DFT results

Calculations on LiCa2C3H (P4/mbm) with r²SCAN yield a lowest exciton binding energy including phonon screening of 0.0086 eV, a ground-state exciton radius with lattice screening of 23.3 Å, a relative reduction in the lowest exciton's binding energy due to phonon screening of 91 % and a 90th-percentile phonon energy weighted by contribution to ionic screening of 105 meV.

Calculations on BaCdS$_{2}$ (No. 62) with r²SCAN yield a lowest exciton binding energy including phonon screening of 0.0351 eV, a ground-state exciton radius with lattice screening of 14.9 Å, a 90th-percentile phonon energy weighted by contribution to ionic screening of 38 meV, a relative reduction in the lowest exciton's binding energy due to phonon screening of 70 % and an E$_{b}$(direct exciton)/ħω(highest polar phonons) of 0.92.

With r²SCAN+rVV10, we obtain for 10H-PbI2 (P3m1) a lowest exciton binding energy including phonon screening of 0.0689 eV, a ground-state exciton radius with lattice screening of 10.7 Å, a 90th-percentile phonon energy weighted by contribution to ionic screening of 15 meV, a relative reduction in the lowest exciton's binding energy due to phonon screening of 47 % and an E$_{b}$(direct exciton)/ħω(highest polar phonons) of 4.53.

With r²SCAN+rVV10, we obtain for CsRbCl2 (Fm-3m) a lowest exciton binding energy including phonon screening of 0.3586 eV, a ground-state exciton radius with lattice screening of 5.1 Å, a relative reduction in the lowest exciton's binding energy due to phonon screening of 34 % and a 90th-percentile phonon energy weighted by contribution to ionic screening of 21 meV.

Calculations on Hg3PCl3 (P-3m1) with r²SCAN+rVV10 yield a lowest exciton binding energy including phonon screening of 0.0389 eV, a ground-state exciton radius with lattice screening of 14.6 Å, a relative reduction in the lowest exciton's binding energy due to phonon screening of 64 % and a 90th-percentile phonon energy weighted by contribution to ionic screening of 26 meV.

Calculations on delafossite CuScO2 (R-3m) with r²SCAN+rVV10 yield a lowest exciton binding energy including phonon screening of 0.0930 eV, a ground-state exciton radius with lattice screening of 6.7 Å, a relative reduction in the lowest exciton's binding energy due to phonon screening of 58 % and a 90th-percentile phonon energy weighted by contribution to ionic screening of 90 meV.

Calculations on RbNaTe (No. 62) with r²SCAN+rVV10 yield a lowest exciton binding energy including phonon screening of 0.0897 eV, a ground-state exciton radius with lattice screening of 12.8 Å, a 90th-percentile phonon energy weighted by contribution to ionic screening of 22 meV, a relative reduction in the lowest exciton's binding energy due to phonon screening of 40 % and an E$_{b}$(direct exciton)/ħω(highest polar phonons) of 4.03.

With r²SCAN+rVV10, we obtain for RbTl$_{3}$Br$_{4}$ (No. 221) a lowest exciton binding energy including phonon screening of 0.0669 eV, a ground-state exciton radius with lattice screening of 13.0 Å, a 90th-percentile phonon energy weighted by contribution to ionic screening of 16 meV, a relative reduction in the lowest exciton's binding energy due to phonon screening of 53 % and an E$_{b}$(direct exciton)/ħω(highest polar phonons) of 4.16.